Calculated properties

[HSE06 on r²SCAN+rVV10 geometries] monolayer SnSe2 on a polar monolayer of α-In2Se3-type In2Te3, 2×2 on √3×√3 cells, rotated by 30°, the polar layer strained to fit, the polar layer's dipole towards SnSe2, which lies on its fourfold side (remark: not checked against measurements; rough, as the gap is nearly or fully closed): valence band discontinuity (Ev of SnSe2 minus Ev of the polar layer) = -1.373 eV, E_VBM(SnSe2) − E_vac(below the polar layer) = -7.470 eV, SnSe2 CBM referenced to the vacuum level on the polar-layer side = -6.045 eV
[rev-vdW-DF2 with spin-orbit coupling] monolayer H-MoTe2 on a polar CuGaP2Se6 monolayer, √3×√3 on 1×1 cells, rotated by 30°, the polar layer strained to fit, the polar layer's dipole away from H-MoTe2, which lies on its side without the Cu (remark: not checked against measurements; the polarity is only the starting one, as the polar layer doesn't keep both): valence band offset (H-MoTe2's edge minus the polar layer's) = 0.012 eV, valence band edge of H-MoTe2 relative to the vacuum below the polar layer = -4.944 eV, conduction band offset (H-MoTe2's edge minus the polar layer's) = 0.462 eV, conduction band edge of H-MoTe2 relative to the vacuum below the polar layer = -3.915 eV
[HSE06 on r²SCAN+rVV10 geometries] GaSe-prototype InS (one layer) over a polar α-In2Se3-prototype In2S3 monolayer, 1×1 InS (GaSe type) cell on 1×1 polar-layer cell, polar layer strained to fit, P pointing away from InS, which is on the polar layer's sixfold side (remark: not checked against measurements): valence band offset (GaSe-type InS's edge minus the polar layer's) = 0.851 eV, valence band edge of GaSe-type InS relative to the vacuum below the polar layer = -5.191 eV, conduction band offset (GaSe-type InS's edge minus the polar layer's) = 1.323 eV, conduction band edge of GaSe-type InS relative to the vacuum below the polar layer = -2.598 eV